Relaxed structures from a DFT study of Co on Al's site in Al7BN8 (Cm)

They can include metastable forms and reference structures, such as a clean host or a free molecule. Learned potentials proposed many of the starting structures, and made any amorphous part.

A periodic cell (Al41B6CoN48, charge +2, atomic moments summing to 3.6 μB), relaxed in HSE06 with forces of up to 0.15 eV/Å left:
96
Lattice="9.7657 0 0.0055 4.8829 -9.1373 0.0027 -0.0177 0 -10.5579" pbc="T T T"
N 8.016 -3.101 -10.54
Al 9.904 -3.077 -10.527
Al 5.07 -0.009 -10.541
Al 9.887 -6.12 -10.427
Co 7.23 -7.819 -9.697
N 10.551 -7.645 -9.67
Al 12.386 -7.611 -9.66
N 8.143 -6.162 -9.679
Al 7.363 -1.572 -9.651
N 5.383 -7.676 -9.644
Al 2.537 -4.609 -9.635
N 5.518 -4.557 -9.643
N 10.443 -4.571 -9.593
N 5.475 -1.568 -9.626
Al 2.475 -1.526 -9.644
N 10.368 -1.513 -9.634
Al 7.372 -4.449 -9.47
N 8.237 -6.88 -8.351
Al 10.001 -7.506 -7.939
Al 4.962 -4.569 -7.855
Al 9.79 -1.564 -7.869
Al 4.968 -7.616 -7.824
N 12.834 -7.481 -7.77
N 3.074 -4.709 -7.79
Al 9.844 -4.534 -7.835
N 7.889 -1.587 -7.795
Al 4.949 -1.489 -7.846
N 7.914 -4.224 -7.69
N 2.993 -1.412 -7.744
N 10.358 -9.064 -7.025
Al 12.227 -9.103 -6.978
N 5.573 -6.095 -7.005
B 12.255 -6.07 -6.971
N 10.666 -6.04 -6.996
Al 7.386 -5.882 -7.017
Al 2.489 -3.123 -6.957
N 5.685 -3.012 -7.004
B 7.34 -2.968 -6.968
N 10.426 -3.03 -6.969
N 0.851 -0.064 -6.987
B 2.296 -0.453 -6.78
N 12.748 -6.096 -5.386
N 7.848 -3.004 -5.371
N 2.943 -0.083 -5.446
Al 4.869 -6.095 -5.29
N 8.017 -6.115 -5.319
Al 9.903 -6.097 -5.274
Al 4.994 -3.046 -5.257
Al 9.745 -3.046 -5.26
Al 4.87 -0.009 -5.297
N 7.973 -0.003 -5.253
N 3.118 -3.072 -5.239
Al 0.067 -0.025 -5.232
Al 7.339 -7.618 -4.483
N 5.477 -7.606 -4.382
N 10.34 -7.645 -4.361
Al 12.231 -7.648 -4.366
Al 2.473 -4.558 -4.357
N 5.495 -4.602 -4.373
Al 7.37 -4.587 -4.441
N 5.464 -1.494 -4.362
N 10.353 -4.558 -4.346
Al 2.47 -1.623 -4.315
N 10.365 -1.555 -4.34
Al 7.344 -1.485 -4.344
Al 4.915 -7.669 -2.607
Al 9.834 -7.604 -2.579
N 7.876 -7.459 -2.598
N 7.883 -4.781 -2.566
Al 9.837 -4.612 -2.57
Al 4.921 -4.543 -2.607
Al 4.949 -1.544 -2.579
Al 9.821 -1.538 -2.569
N 12.777 -7.753 -2.522
N 3.013 -4.454 -2.511
N 3.031 -1.668 -2.509
N 7.905 -1.423 -2.511
B 7.207 -6.118 -2.238
N 5.755 -6.112 -1.809
N 5.698 -0.01 -1.755
N 10.37 -6.107 -1.653
Al 12.239 -6.108 -1.689
B 2.448 -3.072 -1.71
N 5.534 -3.066 -1.722
Al 7.363 -3.08 -1.7
N 10.576 -3.069 -1.731
N 0.657 -0.012 -1.731
Al 2.486 -0.011 -1.732
B 7.33 -0.029 -1.727
N 7.87 -0.052 -0.162
N 2.992 -3.058 -0.127
Al 5.059 -6.086 -0.006
N 12.959 -6.086 0
Al 4.886 -3.055 -0.003
N 3.191 -0.058 -0.017
Al 9.739 -0.063 -0.03

A periodic cell (Al41B6CoN48, charge +4, atomic moments summing to 2.1 μB), relaxed in HSE06 with forces of up to 0.13 eV/Å left:
96
Lattice="9.7657 0 0.0055 4.8829 -9.1373 0.0027 -0.0177 0 -10.5579" pbc="T T T"
Al 9.946 -6.131 -10.453
N 8.005 -3.105 -10.539
Al 9.89 -3.076 -10.521
N 3.155 -0.029 -10.546
Al 5.063 -0.007 -10.525
Co 7.249 -7.788 -9.667
N 5.426 -7.668 -9.651
N 10.547 -7.65 -9.668
Al 12.384 -7.618 -9.662
Al 7.357 -1.563 -9.658
N 8.187 -6.176 -9.581
Al 2.521 -4.619 -9.626
N 5.505 -4.564 -9.649
N 10.412 -4.582 -9.595
N 5.462 -1.569 -9.636
Al 2.456 -1.536 -9.632
N 10.357 -1.514 -9.634
Al 7.336 -4.409 -9.452
N 8.261 -6.826 -8.381
Al 10.068 -7.529 -7.926
Al 4.94 -4.573 -7.857
Al 9.782 -1.56 -7.869
Al 4.952 -7.621 -7.819
N 12.821 -7.487 -7.783
N 3.056 -4.716 -7.79
Al 9.851 -4.513 -7.825
N 7.881 -1.6 -7.805
Al 4.944 -1.5 -7.849
N 7.917 -4.233 -7.692
N 2.99 -1.409 -7.749
N 10.361 -9.081 -7.024
Al 12.231 -9.117 -6.987
N 5.561 -6.1 -7.014
B 12.246 -6.063 -6.972
N 10.641 -6.036 -6.999
Al 7.355 -5.852 -6.98
Al 2.488 -3.124 -6.96
N 5.681 -3.023 -7.013
B 7.335 -2.972 -6.977
N 10.427 -3.017 -6.968
N 0.852 -0.057 -6.997
B 2.29 -0.457 -6.786
N 12.736 -6.099 -5.393
N 7.843 -3.015 -5.385
N 2.934 -0.087 -5.445
Al 4.857 -6.097 -5.293
N 8.014 -6.115 -5.314
Al 9.898 -6.097 -5.271
Al 4.989 -3.058 -5.267
Al 9.74 -3.052 -5.266
Al 4.857 0 -5.306
N 7.979 0 -5.266
N 3.118 -3.08 -5.241
Al 0.069 -0.016 -5.241
Al 7.326 -7.616 -4.491
Al 12.225 -7.653 -4.377
N 5.47 -7.604 -4.383
N 10.333 -7.649 -4.362
Al 2.459 -4.563 -4.363
N 5.486 -4.604 -4.373
Al 7.36 -4.587 -4.438
Al 2.452 -1.631 -4.364
N 5.462 -1.493 -4.382
Al 7.373 -1.49 -4.392
N 10.343 -4.557 -4.348
N 10.348 -1.553 -4.338
Al 4.915 -7.669 -2.617
Al 9.816 -7.584 -2.593
N 7.866 -7.457 -2.596
N 7.87 -4.784 -2.562
Al 9.826 -4.612 -2.581
Al 4.898 -4.543 -2.618
Al 5.278 -1.499 -2.587
Al 9.786 -1.546 -2.577
N 12.778 -7.766 -2.519
N 2.993 -4.457 -2.503
N 2.877 -1.716 -2.484
N 7.843 -1.433 -2.522
B 7.191 -6.113 -2.244
N 5.745 -6.11 -1.808
Al 7.367 -9.096 -1.704
N 10.579 -9.087 -1.726
B 12.237 -9.113 -1.713
N 10.371 -6.102 -1.669
Al 12.239 -6.117 -1.695
B 2.422 -3.133 -1.682
N 5.509 -3.064 -1.721
Al 7.363 -3.116 -1.691
N 10.557 -3.072 -1.73
N 0.658 -0.029 -1.745
N 7.882 -0.043 -0.171
N 2.969 -3.07 -0.121
Al 5.035 -6.079 -0.02
N 12.943 -6.093 0.002
Al 4.861 -3.055 0.003
Al 9.749 -0.068 -0.032

A periodic cell (Al41B6CoN48, charge +1, atomic moments summing to 1.3 μB), relaxed in DD-RSH-CAM with forces of up to 0.18 eV/Å left:
96
Lattice="9.7657 0 0.0055 4.8829 -9.1373 0.0027 -0.0177 0 -10.5579" pbc="T T T"
Al 9.957 -9.135 -10.543
N 12.9 -6.096 -10.53
Al 9.89 -3.051 -10.536
N 8.013 -3.049 -10.538
N 5.425 -7.621 -9.64
Co 7.447 -7.598 -9.585
N 10.34 -7.584 -9.624
Al 12.242 -7.576 -9.632
Al 2.488 -4.604 -9.637
N 10.37 -4.601 -9.638
N 5.483 -4.534 -9.636
Al 7.354 -4.515 -9.633
Al 7.372 -1.566 -9.635
Al 2.459 -1.512 -9.595
N 5.489 -1.545 -9.633
N 10.36 -1.494 -9.626
Al 4.952 -4.583 -7.851
Al 9.834 -4.57 -7.854
Al 4.963 -7.617 -7.8
Al 9.839 -7.64 -7.827
N 12.812 -7.502 -7.804
N 3.032 -4.711 -7.795
N 7.918 -4.465 -7.806
N 7.912 -1.671 -7.793
Al 4.953 -1.517 -7.849
Al 9.828 -1.547 -7.839
N 3.033 -1.403 -7.782
N 7.917 -7.801 -7.694
N 5.544 -6.092 -6.989
Al 7.378 -6.096 -6.961
N 10.596 -6.099 -7.013
B 12.224 -6.082 -6.986
Al 2.497 -3.059 -6.969
N 10.425 -3.059 -6.993
N 5.709 -3.05 -7.016
B 7.332 -3.043 -6.989
N 0.825 -0.019 -7.003
B 2.458 -0.019 -6.957
N 5.551 -0.012 -6.988
Al 7.386 -0.016 -6.976
N 12.745 -6.096 -5.406
N 7.86 -3.048 -5.41
N 2.978 -0.021 -5.379
Al 4.876 -6.091 -5.272
Al 9.9 -6.095 -5.254
Al 9.758 -3.055 -5.277
Al 5.014 -3.046 -5.259
Al 4.878 -0.009 -5.273
N 8.021 -0.005 -5.255
N 8.023 -6.094 -5.248
N 3.137 -3.053 -5.25
Al 0.129 -0.011 -5.248
Al 12.259 -7.653 -4.372
N 5.496 -7.593 -4.361
Al 7.376 -7.586 -4.376
N 10.38 -7.644 -4.36
N 5.497 -4.592 -4.363
Al 7.375 -4.6 -4.377
Al 2.495 -4.541 -4.367
N 10.383 -4.548 -4.356
Al 2.491 -1.569 -4.363
N 5.499 -1.503 -4.354
Al 7.377 -1.492 -4.368
N 10.378 -1.56 -4.35
Al 4.953 -7.623 -2.59
Al 9.845 -7.599 -2.588
Al 9.848 -4.579 -2.583
Al 4.957 -4.544 -2.591
Al 4.964 -1.534 -2.581
Al 9.84 -1.516 -2.579
N 12.805 -7.75 -2.518
N 7.923 -7.475 -2.532
N 7.925 -4.691 -2.533
N 3.041 -4.435 -2.515
N 3.041 -1.654 -2.507
N 7.925 -1.387 -2.515
Al 7.37 -9.119 -1.753
N 5.711 -6.084 -1.761
B 7.341 -6.074 -1.769
N 5.544 -9.132 -1.718
N 10.604 -9.132 -1.744
B 12.232 -9.135 -1.741
N 10.439 -6.093 -1.719
Al 12.278 -6.093 -1.707
B 2.454 -3.043 -1.719
N 5.548 -3.042 -1.713
Al 7.386 -3.043 -1.706
N 10.598 -3.044 -1.73
N 7.862 -6.053 -0.218
N 12.738 -9.132 -0.111
N 2.984 -3.034 -0.119
Al 9.785 -6.09 -0.014
Al 5.03 -6.045 -0.019
Al 4.884 -3.035 -0.002
N 3.177 -0.07 -0.029
Al 9.75 -0.034 -0.02
